DFT results

Task: estimate the DFT-HSE06 result for Co6Zn3Si2Ge (space group No. 65).
Answer: density of states N(E) averaged over approximately EF ± 0.4 eV 0.358 states/eV per atom, VRH shear modulus G 95.77 GPa, E_VRH 248.3 GPa, max. Γ phonon freq. (computed cell) 381.0 cm⁻¹, Co2ZnSi–Co2ZnGe mixing energy (P4/mmm endmembers as reference) 8.345 meV/atom and Voigt-Reuss-Hill Poisson ratio ν_VRH 0.296

Task: estimate the SG4 result for ordered ScAl0.25Ga0.75 (space group No. 8) (at 5 GPa).
Answer: calculated bandgap energy 0.00 eV

Q: What does DFT-HSE06 give for Pt5ZnAl2 (space group No. 65)?
A: The density of states N(E) averaged over approximately EF ± 0.2 eV is 0.131 states/eV per atom.

Task: estimate the DFT-PBEsol result for pyrochlore Lu2V2O7 (space group No. 227) (-2.4% axial strain in the [110] direction).
Answer: frequency of the lowest Γ-point optical mode (negative values denote imaginary frequencies) -323.6 cm⁻¹

Task: estimate the rev-vdW-DF2 result for BaLa2Ni (space group No. 160).
Answer: density of states N(E) averaged over approximately EF ± 0.2 eV 1.433 states/eV per atom and average electron speed at the Fermi level 1.681 10⁵ m/s

Q: What does MACE-MPA-0 (machine-learned potential) give for Ag2Au (space group I4/mmm) (+1% biaxial strain in the (001) plane)?
A: The E(ε) − E(0) is 0.773 meV/atom and the average in-plane normal stress (+ tensile, − compressive) is 0.661 GPa.

Task: estimate the DFT-r2SCAN result for MgTaIr2 (space group No. 139).
Answer: ΔEf -0.67 eV per atom

Q: What does MACE-MPA-0 (machine-learned potential) give for RbBiOTe (space group No. 160)?
A: The frequency of the lowest Γ-point optical mode (negative values denote imaginary frequencies) is 21.22 cm⁻¹.